Calculated properties

crystal	case	functional	remark	result
t-HfO2 (100) slab in vacuum (P42/nmc, 12 cation layers)	indexed on a 3.6 × 3.6 × 5.2 Å cell, bare	r²SCAN+rVV10	not checked against measurements; it may have no barrier to the lower form; only metastable	layer-resolved ECoN, cation layer 1 from the higher-E_vac surface 5.7; layer-resolved ECoN, cation layer 2 from the higher-E_vac surface 6.3; layer-resolved ECoN, cation layer 3 from the higher-E_vac surface 7.1; layer-resolved ECoN, cation layer 4 from the higher-E_vac surface 6.7; layer-resolved ECoN, cation layer 5 from the higher-E_vac surface 6.9; layer-resolved ECoN, cation layer 6 from the higher-E_vac surface 6.7
free-standing (010) slab of polar orthorhombic (Pca21) ZrO2 with 6 cation layers	polar axis c, at +1.5% biaxial strain, bare	r²SCAN+rVV10	not checked against measurements; it may have no barrier to the lower form; only metastable	effective CN in cation plane 1, numbered from the surface inward and averaged over both faces 5.2; effective CN in cation plane 2, numbered from the surface inward and averaged over both faces 6.8; effective CN in cation plane 3, numbered from the surface inward and averaged over both faces 6.8
isolated slab with 5 metal-atom layers built from bulk P21/c Hf0.5Zr0.5O2 in the (100) orientation	Hf and Zr in alternate planes, bare	r²SCAN+rVV10	not checked against measurements	layer-resolved ECoN, cation layer 1 from the higher-E_vac surface 5.2; layer-resolved ECoN, cation layer 2 from the higher-E_vac surface 6.7; layer-resolved ECoN, cation layer 3 from the higher-E_vac surface 6.8; layer-resolved ECoN, cation layer 4 from the higher-E_vac surface 6.8; layer-resolved ECoN, cation layer 5 from the higher-E_vac surface 4.7